At the DFT (LDA) level, Sn4SSeTe2 (space group No. 6) ((001) plane strained biaxially by +1.6%, remaining dimensions unchanged) shows an energy difference ΔE with respect to the unstrained lattice of 3.326 meV/atom and a mean biaxial stress (tension positive) of 1.319 GPa.